Calculated properties

1. OH-terminated α-cristobalite SiO2(101) with 4.9 OH nm⁻² as single silanols, reaction O-SiH2(SiH3)* + NH3 → O-SiH2(NH2)* + SiH4 (co-reactant's ligand exchange; following O-H* + Si3H8 → O-SiH2(SiH3)* + SiH4; the grafted Si is bonded to one O of the surface), 1.63 nm² cell: transition-state theory on r²SCAN+rVV10 (remark: this method missed its lab check on barriers; a higher saddle may lie on the way) log10(k/s⁻¹) from the adsorbed state at 300 °C -2.3, log10(k/s⁻¹) from the adsorbed state at 400 °C -0.2